formula & symmetry & case & theory & remark & result \\
\hline
sapphire (aluminium oxide) & - & O-site N next to H in an interstitial position, q = +1, point group C1 & PBEsol at r2SCAN's lattice & - & distance H···O (to the nearest acceptor that the defect's H faces) 1.811 Å; bond length N-H (at the defect) 1.045 Å \\
monoclinic zirconium oxide & No. 14 & O-site N next to H in an interstitial position, C1-symmetric defect at the 3-fold O site, q = +2 & RPBE at r2SCAN's lattice & - & distance H···O (to the nearest acceptor that the defect's H faces) 2.162 Å; bond length N-H (at the defect) 1.026 Å \\
anatase TiO2 & I41/amd & vacancy of Ti next to interstitial H, charge -3, C1 symmetry, atom: the defect's H, with 1 O as neighbours & DFT (r2SCAN) & - & distance H···O (to the nearest acceptor that the O-H faces) 1.73 Å; distance O···O (to the nearest acceptor that the O-H faces) 2.69 Å; angle O-H···O (to the nearest acceptor that the O-H faces) 163 degrees \\
rutile SnO2 & P42/mnm & interstitial H, charge +1, Cs symmetry, atom: the defect's H, with 1 O as neighbours & DFT (r2SCAN) & - & distance H···O (to the nearest acceptor that the O-H faces) 2.06 Å; distance O···O (to the nearest acceptor that the O-H faces) 3.03 Å; angle O-H···O (to the nearest acceptor that the O-H faces) 170 degrees \\
bixbyite indium sesquioxide & - & H in an interstitial position next to the O self-interstitial, q = -1, point group C3 & DFT (r2SCAN) & - & distance H···O (to the nearest acceptor that the defect's H faces) 2.345 Å; bond length O-H (at the defect) 0.966 Å; net spin moment 0 μB \\
beta-gallia & No. 12 & O-site N next to H in an interstitial position, charge 0, at a 3-fold site of O, Cs symmetry, atom: the defect's H, with 1 N as neighbours & DFT (r2SCAN) & - & distance H···O (to the nearest acceptor that the N-H faces) 1.69 Å; distance N···O (to the nearest acceptor that the N-H faces) 2.71 Å; angle N-H···O (to the nearest acceptor that the N-H faces) 179 degrees \\
indium gallium zinc oxide & No. 10 & H in an interstitial position next to the O self-interstitial, row-type Ga/Zn arrangement, net charge -1, symmetry strictly C1 but almost Cs & DFT (r2SCAN) & the defect has a further local mode, which wasn't calculated & distance H···O (to the nearest acceptor that the defect's H faces) 1.988 Å; bond length O-H (at the defect) 0.960 Å; net spin moment 0 μB \\
ordered Hf$_{0.5}$Zr$_{0.5}$O$_{2}$ & No. 7 & H in an interstitial position next to the O self-interstitial, orthorhombic (polar), (001) planes occupied alternately by Hf and Zr, defect charge -1, O site with CN = 3, C1 local symmetry & DFT (r2SCAN) & further local modes may be missing & distance H···O (to the nearest acceptor that the defect's H faces) 1.605 Å; bond length O-H (at the defect) 0.985 Å; net spin moment 0 μB \\
alpha-quartz silicon(IV) oxide & No. 154 & H in an interstitial position next to the O self-interstitial, q = 0, point group C1 & RPBE at r2SCAN's lattice & - & distance H···O (to the nearest acceptor that the defect's H faces) 1.9 Å; bond length O-H (at the defect) 0.983 Å \\